First-principles data

InGa2As2Sb(010) surface (space group Cm), 4.2 Å film | hybrid DFT (HSE06) | E_vac − E_CBM 3.46 eV
BSe (space group R3m), sheet, 2 layers | rVV10 | E_vac − E_CBM 3.30 eV